vdW-DF-cx gives CsBaCO$_3$F (P$\bar{6}$m2, no. 187) (remark: doubtful: it includes the strain energy of another functional's geometry) a formation energy of -2.60 eV atom⁻¹.
HISS predicts that Al$_4$InP$_4$Sb (I$\bar{4}$, no. 82) has an incompressibility of 84 GPa.
LDA predicts that In2AlGaS4 (P1) has a conduction-band effective mass of 0.25 m0.
r²SCAN predicts that SrMgBeN$_2$ (I4mm, no. 107) has an average volume per atom of 14.6 Å³ per atom.